{"formula": "Ti4InSiC2", "sg": "P-6m2", "xc": "HISS", "density of electronic states g(E) within roughly 0.2 eV on either side of the Fermi level [states/eV per atom]": 0.284}